Simulation summary

We ran r²SCAN+rVV10 on tetragonal ordered Sn$_{0.5}$Ge$_{0.5}$O (space group No. 129) (+1.6% biaxial strain in the (001) plane) and found that its V/N is 15.7 Å³/atom.
When RbAu3Se2 (space group P-3m1) (+1.5% uniaxial strain along [0001]) is calculated with PBE, the strain energy E$_{s}$ is 0.088 meV/atom and the uniaxial normal stress (compression negative) is 0.081 GPa.
We ran PBE on tetragonal rubidium scandium iron nitride (RbScFeN$_{2}$) (space group No. 115) (remark: not the ground state) and found that its mass density is 3.665 g/cm^3, its average nearest-neighbour interatomic distance is 2.289 Å, its a-axis lattice constant is 3.885 Å, its cell length c is 6.433 Å and its mean distance between the iron site and the 4 closest atoms is 2.070 Å.
When an isolated sheet of molybdenum disulfide (+1.2% biaxial strain in its plane) is calculated with REBO (force field) (remark: without LO-TO splitting), the highest phonon wavenumber at q = 0 (without LO–TO splitting) is 500 cm⁻¹.
When orthorhombic molybdenum zirconium titanium silicide (MoZrTi$_{2}$Si$_{4}$) (space group No. 47) (on the lattice of HfZrTi2Si4) is calculated with PBEsol, the computed band gap E$_{g}$ is 0.00 eV.
We ran PBE on trigonal lithium lead magnesium oxide (Li$_{2}$Pb$_{2}$Mg$_{2}$O$_{5}$) (space group No. 164) (on the lattice of Li2Ba2Mg2O5) (remark: doubtful) and found that its directionally averaged hole effective mass (harmonic mean) is 0.723 m_0.
We ran r2SCAN on hexagonal tungsten molybdenum nitride (WMo$_{2}$N$_{3}$) (space group No. 194) (at 7.5 GPa) and found that its a-axis lattice constant is 2.829 Å, its cell length c is 17.06 Å, its mass density is 11.73 g/cm^3, its average nearest-neighbour interatomic distance is 2.159 Å, its minimum first-shell distance around N is 2.159 Å and its maximum distance from N to its first-shell neighbors is 2.180 Å.
When monoclinic Ni-Cu compound NiCu$_{5}$ (space group No. 12) (+2% biaxial strain in the (001) plane, other dimensions held) is calculated with PET-OMAD-S (machine-learned potential), the strain energy E$_{s}$ is 10.01 meV/atom and the avg. in-plane stress (+ = tension) is 6.863 GPa.